- bare bixbyite In2O3(111), Br atom (bonded to 2 In of the surface) of reacted HBr (split into Br (on In) and H (on O)), coverage 0.56 per nm²: HSE06 ΔSCF on r2SCAN+rVV10 geometries (remark: its lab check passed, but had no case like this; other products may be lower) Br 3d5/2 core ionization energy (relative to the vacuum level of the surface with no adsorbate, calibrated using one experimental peak) 74.02 eV
- AlN(0001), with OH on three in four of the top Al atoms and H2O on the rest, Br atom (no bond to the surface; accepting 3 H bonds from O) of reacted HBr (split into Br (with no bond to the surface) and H (on O)), coverage 1.00 per nm²: r2SCAN ΔSCF on r2SCAN+rVV10 geometries (remark: its lab check passed, but had no case like this; the slab has an unscreened polarization field; the surface is metastable, as it has a lower form; the slab's own field lowers the top's lines by roughly 0.55 eV against the substrate's; other products may be lower) Br 3d5/2 core ionization energy (relative to the vacuum level of the surface with no adsorbate, calibrated using one experimental peak) 72.73 eV
- SiO2/Si3N4, added Br atom (bonded to 1 Si at 2.19 Å; 1.0 Å into the amorphous SiO2 from the interface) at a Si dangling bond (backed by two N and one O) with added Br (charge 0; 0.2 Å into the amorphous SiO2 from the interface) in a stack: r2SCAN ΔSCF on HSE06 geometries (remark: atoms' shifts narrowly missed their lab check; one small model of the interface) Br 3d5/2 BE vs. amorphous Si3N4 VBM (calibrated to one measured line) 68.47 eV
- O-covered Ir(111) (0.25 ML, fcc sites, 2×2), Br atom (in Br3Ti; bonded to Ti) of reacted TiBr4 (split into Br3Ti (on Ir and O) and Br (on Ir)), adsorption density 0.98 nm⁻²: r2SCAN ΔSCF on r2SCAN+rVV10 geometries (remark: its lab check passed, but had no case like this; other products may be lower) binding energy of the Br 3d5/2 photoemission line (zero at the Fermi level, calibrated using one measured line) 67.93 eV
- fluorinated wurtzite ZnO(10-10), with 11.9 F per nm², Br atom (bonded to 2 Zn of the surface; accepting an H bond from O) of reacted HBr (split into Br (on Zn) and H (on O)), coverage 0.75 per nm²: PBEsol ΔSCF on r2SCAN+rVV10 geometries (remark: its lab check passed, but had no case like this; the surface is metastable, as it has a lower form; other products may be lower) Br 3d5/2 core ionization energy (relative to the vacuum level of the surface with no adsorbate, calibrated using one experimental peak) 75.34 eV
- clean Co(0001), Br atom (bonded to 3 Co of the surface; one of 3 alike) of reacted SiBr4 (split into BrSi (on Co) and 3 × Br (on Co)), adsorption density 1.19 nm⁻²: PBEsol ΔSCF on r2SCAN+rVV10 geometries (remark: its lab check passed, but had no case like this; other products may be lower) binding energy of the Br 3d5/2 photoemission line (zero at the Fermi level, calibrated using one measured line) 68.99 eV